1. NiAs-type AlAs, cadmium-on-aluminum substitution, 1 in 24: r2SCAN-L DOS near E_F (about ±0.4 eV) 0.267 states/eV per atom
2. Sc3SbSe2 (space group C2/c): vdW-DF3-opt1 DOS near E_F (about ±0.4 eV) 0.561 states/eV per atom
3. Co₂Nb (space group #227): MS-B86bl DOS near E_F (about ±0.4 eV) 1.403 states/eV per atom
4. Zn₈Co₄Hf (space group #12), neutral cobalt-on-zinc antisite (12-fold site), 26-atom cell: DFT-PBEsol DOS near E_F (about ±0.4 eV) 0.755 states/eV per atom, spin polarisation of the electronic states near the Fermi level -34.94 %, total spin magnetic moment of the cell 7.89 μB, max. atomic spin moment m_s 0.991 μB